tetragonal Rh2ZnGe in P4/mmm, (1 1 0) surface plane, thickness t = 6.4 Å by DFT-r2SCAN -> work function φ 4.67 eV
TiNbMo2N4 in P-6m2, (11-20) surface, 4.3 Å film by HISS (remark: doubtful: it includes the strain energy of another functional's geometry) -> surface formation energy 2.98 J/m^2
orthorhombic Ag5Cu4 in Fmm2, (0 1 0) surface plane, thickness t = 11.8 Å by DFT-HSE06 (remark: doubtful: it includes the strain energy of another functional's geometry) -> surface formation energy 0.92 J/m^2
CdGeN2, (010) film, about 14 Å thick (on the ordered crystal's own axes), with Zn for the outermost Cd by HISS -> EA 4.37 eV
rhombohedral Sc4AuAg2In in R-3m by mBEEF -> DOS near EF (about ±0.4 eV) 0.701 states/eV per atom
SnSi2 in Pm, neutral Sn vacancy (site 1 of 4), 24-atom cell by DFT (LDA) (remark: doubtful: a label or description may not fit the structure that was computed) -> calculated E_gap (HOMO-LUMO) 0.000 eV
monoclinic ordered Hf0.5Ti0.5Se2 in P2/m, Ta dopant on a Ti site, 1-in-4 replacement by r2SCAN+D3(BJ) -> substitution energy E_sub 1.22 eV
Ru2RhCo3 in P3m1, (11-20) surface, 3.9 Å film by DFT-r2SCAN -> magnetic moment per atom 1.33 μ_B/atom
hexagonal SrAuP in P6_3/mmc, (11-20) surface plane, thickness t = 6.5 Å by DFT-HSE06 -> EA 3.56 eV
hexagonal Pd3In in P6_3/mmc, (0001) surface plane, thickness t = 6.8 Å by DFT-HSE06 (remark: doubtful) -> DOS near EF (about ±0.2 eV) 0.302 states/eV per atom
cubic TaRhCu4 in F-43m, Ir dopant on a Rh site, 1-in-4 replacement by DFT-r2SCAN -> DOS near EF (about ±0.4 eV) 0.370 states/eV per atom
rhombohedral ordered CdSe0.125Te0.875 in R3m, neutral vacancy on the Te sublattice (site 4 of 7), vs. pure elements, 48 atoms/cell by DFT-PBEsol -> formation energy E_f 2.47 eV
monoclinic CrPO5 in Cc, neutral vacancy on the O sublattice (site 1 of 5), periodic cell with 28 atoms by DFT-r2SCAN -> greatest distance moved by any host atom 1.418 Å
orthorhombic Ba2SrAu3Zn6Ga3 in Fmm2 by DFT-PBEsol -> calculated VBM–CBM gap 0.00 eV
tetragonal Ti4NbC4 in I4/m, B dopant on a C site, 1-in-16 replacement by SevenNet-0 (machine-learned potential) -> substitution energy E_sub 0.95 eV
tetragonal Ca2Pd4SnSi3 in P-4m2, As dopant on a Sn site, 1-in-4 replacement by MVS -> DOS near EF (about ±0.4 eV) 0.440 states/eV per atom